According to r2SCAN on HSE06 geometries, an interstitial Li atom neighboring Li substituting for Ga in wurtzite gallium nitride (P63mc) (charge 0, spin 1/2, about Cs symmetry, nucleus: N with 3 Ga at 1.94 to 1.97 Å and 1 Li at 1.96 Å, with the most spin) (remark: in a test radical the isotropic part was over 25% off the all-electron value) has an isotropic ¹⁴N hyperfine coupling a of 41.7 MHz and an axial ¹⁴N hyperfine coupling b (A∥ = a + 2b) of 30.2 MHz.
According to TASK on r2SCAN geometries, GaAs (F-43m) with Hg on 6.25% of the Ga sites (1.4×10²¹ cm⁻³) (periodic array of neutral dopants, at the undoped r2SCAN lattice, no spin-orbit coupling) (remark: not checked against measurements) has a Fermi level below the valence band edge (undoped host with as many holes in rigid bands) of 0.364 eV and a density of states at the Fermi level (undoped host with as many holes in rigid bands) of 6.1e+21 per eV per cm³.